| formula | space group | case | theory | remark | formation energy [eV] | measured |
|---|---|---|---|---|---|---|
| In4GaAs5 | Cm | neutral In interstitial, 30-atom cell, from the pure elements | MACE-MPA-0+D3(BJ) (machine-learned potential) | - | 2.43 | - |
| intermetallic TiMo | Cmmm, orthorhombic | neutral V_{Mo} center, 32-atom supercell, Ti-rich conditions | DFT-PBEsol | - | 2.81 | - |
| skippenite (Bi₂Se₂Te) | - | neutral Bi_{Se} center, 35-atom cell, μ_i = μ_i(pure element) | PBE+D3(BJ) | - | 1.11 | - |
| TaTi₃Si₄ (tantalum titanium silicide) | Pmmm, orthorhombic | neutral V_{Ti} center (site 1 of 3), 32-atom cell, μ_i = μ_i(pure element) | DFT (r2SCAN) | doubtful: it includes the strain energy of another functional's geometry | 1.88 | - |
| Y₂Pt₂SiTe | R3m, rhombohedral | neutral Pt_{Te} center, 24-atom cell, μ_i = μ_i(pure element) | DFT-PBE | doubtful: it includes the strain energy of another functional's geometry | 1.63 | - |
| ordered AlAs₀.₅Sb₀.₅ | P4̄m2, tetragonal | neutral V_{Al} center (next to 2 As and 2 Sb), 32-atom cell, μ_i = μ_i(pure element) | DFT-PBE | - | 2.88 | - |
| Si (silicon) | I4₁/amd, tetragonal | neutral V_{Si} center, referenced to the elemental phases, 32 atoms per supercell, biaxial ε_∥ = +1% in (001) | modified Tersoff (force field) | - | 3.51 | Si (Fd-3m): vacancy formation energy 3.6 eV (error 0.5 eV) |
| intermetallic Ti₂Ag | I4/mmm, tetragonal | neutral Nᵢ center, (001) biaxial strain ε = +2%, 27-atom cell, Ti-rich limit | DFT (r2SCAN) | doubtful: it includes the strain energy of another functional's geometry | -2.58 | - |
| Hf4CN3 | Cmmm | neutral C vacancy, 32-atom cell, from the pure elements | DFT-PBEsol | - | 2.15 | - |
| ScInGa₂O₆ (scandium indium gallium oxide) | R3, rhombohedral | neutral V_{Ga} center (site 1 of 2), 40-atom cell, μ_i = μ_i(pure element) | MACE-MPA-0 (machine-learned potential) | - | 7.60 | - |
| InAlSb2 | P-4m2 | neutral Sb-on-Al antisite, 32-atom cell, from the pure elements | SCAN | doubtful: it includes the strain energy of another functional's geometry | 1.76 | - |
| VMoS₂Se₂ | P3m1, trigonal | neutral Vac_{V} center, 24-atom cell, μ_i = μ_i(pure element) | DFT (LDA) | doubtful: it includes the strain energy of another functional's geometry | 4.28 | - |
| WMoS₂Se₂ | P1, triclinic | neutral V_{Se} center (site 2 of 4), 24-atom cell, μ_i = μ_i(pure element) | r2SCAN+D3(BJ) | - | 3.09 | - |
| ZrTi2N3 | P-3m1 | neutral H interstitial, 24-atom cell, from the pure elements | DFT-PBEsol | doubtful: it includes the strain energy of another functional's geometry | 1.55 | - |
| CsAgO (cesium silver oxide) | I4/mmm, tetragonal | neutral Cs_{Ag} center, 36-atom cell, μ_i = μ_i(pure element) | MACE-MPA-0+D3(BJ) (machine-learned potential) | - | -0.28 | - |
| ordered In₀.₅Ga₀.₅As | P1, triclinic | neutral Hᵢ center, 24-atom cell, μ_i = μ_i(pure element) | LAK | doubtful: it includes the strain energy of another functional's geometry | 1.93 | - |